When C on O's site near the interface of amorphous HfO2 on amorphous InGaZn4O7 (0.2 Å into the amorphous HfO2 from interface 1) is calculated with r2SCAN (remark: one site in one model; one charge is only metastable; the same calculation in HSE06 missed its lab check), the E<sub>t</sub> − E<sub>v</sub> (-1/-2), a-InGaZn<sub>4</sub>O<sub>7</sub> is 1.57 eV.

We ran r2SCAN on HSE06 geometries on Zr-site Ti next to the F interstitial in monoclinic zirconium(IV) oxide (charge -2, spin 1/2, about C1 symmetry, nucleus: F with 3 Zr at 2.21 to 2.38 Å and 5 O at 2.30 to 2.53 Å, part of the defect, 3.26 Å from the atom with the most spin) (remark: in a test radical the isotropic part was over 25% off the all-electron value) and found that its isotropic ¹⁹F hyperfine coupling constant is 2.42 MHz and its anisotropic ¹⁹F hyperfine constant b (A∥ = a + 2b) is 3.53 MHz.